[rSCAN] TeSe (space group C2) (remark: doubtful: it includes the strain energy of another functional's geometry): ΔE_mix vs. P3121 Te and P3121 Se = -21.34 meV atom⁻¹
[r²SCAN] triclinic TeSe2 (space group P1) (remark: doubtful: it includes the strain energy of another functional's geometry): ΔE_mix vs. P3121 Te and P3121 Se = -10.42 meV atom⁻¹